DFT results

MgMnTe2 in P-4m2, temperature: 300
functional: Boltzmann equation in the hybrid HSE06
mean width of the phonons, as a share of their frequency, at 300 K by the Boltzmann equation in HSE06: 0.99 %
share of the lattice thermal conductivity that is tunnelling between modes at 300 K by the Boltzmann equation in HSE06: 0.42 %

Ba5Sb3 in P6_3/mcm
functional: r2SCAN
highest vibration at Γ, without the longitudinal shift: 120 cm⁻¹
lowest optical vibration: -8 cm⁻¹

La2Pd2Al in Immm
functional: r2SCAN
shear modulus: 25 GPa
Young's modulus: 69 GPa

Y3AlS6 in Cmc2_1
functional: HSE06
calculated band gap: 3.22 eV